{"compound": "ordered Hg₀.₂Mg₀.₈S", "space_group": "I-4, no. 82", "system": "+4.5% uniaxial strain along [110], other dimensions held", "method": "DFT (PBEsol)", "hole effective mass (harmonic mean over directions) [m_e]": 0.673, "strain energy [meV per atom]": 11.33, "uniaxial stress (tension positive) [GPa]": 3.504}
{"compound": "In₅GaN₅As", "space_group": "P3m1, no. 156", "method": "vdW-DF-cx", "E_form [eV per atom]": -0.11}
{"compound": "Fe₆NO", "space_group": "R-3, no. 148", "method": "DFT (PBEsol)", "E_form [eV per atom]": -0.18}
{"compound": "Tl₂BiO₅", "space_group": "C2/c, no. 15", "method": "r2SCAN meta-GGA", "⟨d⟩ from the Tl site to its 6 NNs [Å]": 2.327}
{"compound": "Sn₅S₂SeTe₂", "space_group": "I4mm, no. 107", "system": "on the lattice of Ge5S2SeTe2", "method": "DFT (PBEsol)", "R at 589 nm [%]": 69.43, "refractive index at 589 nm": 3.907, "imaginary part of the refractive index at 589 nm": 5.201, "refractive index at 193 nm": 1.224, "imaginary part of the refractive index at 193 nm": 2.241}
{"compound": "Ru₃Pd₃Al₅In", "space_group": "Cmm2, no. 35", "method": "PET-OMAD-S (machine-learned potential)", "bulk modulus B [GPa]": 174}
{"compound": "La₂InTe", "space_group": "R-3m, no. 166", "system": "R-3m order", "method": "MACE-MPA-0 (machine-learned potential)", "volume per atom [Å^3/atom]": 34.9}
{"compound": "lithium metaniobate", "space_group": "R3m, no. 160", "method": "r2SCAN+D3(BJ)-ATM", "E_form [eV per atom]": -2.70, "measured": "LiNbO3 (hexagonal, R3c): formation enthalpy -1365.2 kJ/mol (298 K)"}
{"compound": "BaCa₂NP", "space_group": "P4/mmm, no. 123", "method": "r2SCAN meta-GGA", "remark": "doubtful: the gap is so narrow that the bands may be crossed or inverted", "calculated energy gap [eV]": 0.03}
{"compound": "H₆VO₃F₃", "space_group": "R3m, no. 160", "method": "v2-sregTM", "hole effective mass (harmonic mean over directions) [m_e]": 5.816, "largest atomic spin magnetic moment [Bohr magnetons]": 1.824}
{"compound": "stannite copper manganese tin sulfide", "system": "+0.5% uniaxial strain along [001]", "method": "MACE-MPA-0 (machine-learned potential)", "volume per atom [Å^3/atom]": 20.6}
{"compound": "Nb₂NiBi", "space_group": "P2₁/m, no. 11", "method": "HSEsol+SOC", "calculated energy gap [eV]": 0.00}
{"compound": "RbGaHf₂O₆", "space_group": "P4/mmm, no. 123", "system": "+4.5% biaxial strain in the (110) plane, other dimensions held", "method": "MACE-MPA-0+D3(BJ) (machine-learned potential)", "strain energy [meV per atom]": 55.80, "average in-plane normal stress (+ tensile, − compressive) [GPa]": 12.03}
{"compound": "BaSrSnBiO6", "space_group": "F-43m", "method": "MACE-MPA-0 (machine-learned potential)", "E_form [eV per atom]": -2.11}
{"compound": "Cu₂ZnGaTe₄", "space_group": "I-4, no. 82", "system": "-0.5% uniaxial strain along [100]", "method": "SevenNet-l3i5 (machine-learned potential)", "strain energy [meV per atom]": 0.102, "uniaxial stress (tension positive) [GPa]": -0.231}
{"compound": "TaTi₂C", "space_group": "Cmmm, no. 65", "method": "RPA@r2SCAN", "remark": "doubtful: it includes the strain energy of another functional's geometry", "E_form [eV per atom]": -0.41}
{"compound": "Sr₂BiSbO₂S₃", "space_group": "P-1, no. 2", "system": "P-1 order with 60% unlike pairs", "method": "MACE-MPA-0 (machine-learned potential)", "volume per atom [Å^3/atom]": 23.1}
{"compound": "K3TaSeTe3", "space_group": "R3m", "system": "+0.5% uniaxial strain along [0001]", "method": "r2SCAN meta-GGA", "calculated smallest valence-to-conduction band gap at the same k-point [eV]": 1.607}
{"compound": "C3H20N4S10", "space_group": "Fmm2", "method": "HSE06+D3(BJ)", "calculated smallest valence-to-conduction band gap at the same k-point [eV]": 2.518}
{"compound": "Y₃CuO", "space_group": "P4/mbm, no. 127", "method": "r2SCAN meta-GGA", "crystallographic density D_x [g/cm^3]": 5.629, "average nearest-neighbour interatomic distance [Å]": 2.498, "lattice constant a [Å]": 6.519, "c-axis length [Å]": 4.807, "⟨d⟩ from the Y site to its 2 NNs [Å]": 2.384}
{"compound": "YNaPb₂S₄", "space_group": "P2/m, no. 10", "method": "DFT (PBEsol)", "E_form [eV per atom]": -1.18}
{"compound": "CaBF₅", "space_group": "Pmn2₁, no. 31", "method": "SevenNet-0 (machine-learned potential)", "remark": "without LO-TO splitting", "maximum zone-center phonon frequency (no LO-TO splitting) [cm^-1]": 1135}
{"compound": "C₁₄H₂₄Ge₂", "space_group": "C2/m, no. 12", "method": "rVV10", "remark": "doubtful", "hole effective mass (harmonic mean over directions) [m_e]": 2.487}
{"compound": "Sr2Ca2Ga3GeN4", "space_group": "Pm", "method": "DFT (PBEsol)", "crystallographic density D_x [g/cm^3]": 4.891, "average nearest-neighbour interatomic distance [Å]": 2.057, "lattice constant a [Å]": 7.345, "b lattice parameter [Å]": 3.651, "c-axis length [Å]": 7.510, "angle β between the conventional lattice vectors a and c [degrees]": 90.18}